{"compound": "amorphous SiO2 with 4.1 F per nm²", "system": "etch step (*O)SiF3 + CF3(g) → *O• + SiF3(CF3)(g) (CF3• breaking the last Si-O back bond, from the Si side; once the site has reacted with 1 HF), at a site where one Si atom starts bonded to F at 1.56, F at 1.56, F at 1.57, O at 1.60 Å, 1.45 nm² cell", "method": "r2SCAN+rVV10", "remark": "one patch of a glass that a learned potential made; one site of one small amorphous model; the surface is metastable, as it has a lower form", "ΔZPE of activation from the adsorbed state [eV]": -0.04, "ΔZPE of the transition state relative to the separated reactants [eV]": -0.02, "zero-point energy contribution to the adsorption energy prior to reaction [eV]": 0.02, "change in zero-point energy from the separated reactants to the separated products [eV]": -0.03}